DFT results

monoclinic Au3Ag4 (space group C2/m, monoclinic) / EAM (force field) (remark: without LO-TO splitting) / ω_max(Γ) 168 cm-1
trigonal CaBi2O6 (space group P-31m, trigonal), (11-20) face, slab thickness = 11.1 Å / LDA / ionization potential (IP) 7.41 eV
Pd13Si2 (space group P-1), As substituting for Si, 1 in 4 / r2SCAN+SOC (remark: doubtful: it includes the strain energy of another functional's geometry) / ΔE_sub 0.91 eV
rhombohedral Ti2Co3Pt3 (space group R-3m, rhombohedral) / PBEsol+DMFT / largest persistent d-electron local moment in the paramagnet 0.492 μB / largest unscreened (instantaneous) d-shell local moment 1.592 μB / ratio of the quasiparticle effective mass to the band mass 1.704